Simulation summary

At the PBEsol on HSE06 geometries level, a complex of Mn incorporated on the Ga sublattice and O incorporated on the N sublattice in wurtzite gallium nitride (space group P63mc) (charge +1, spin 2, about Cs symmetry, nucleus: Ga with 4 N at 1.94 to 1.97 Å, 3.18 Å from the atom with the most spin, mean of 2 alike) shows a quadrupole coupling eQVzz/h of ⁶⁹Ga of 7.86 MHz and a net spin on the atom (in its Voronoi cell) of 0.013 electrons.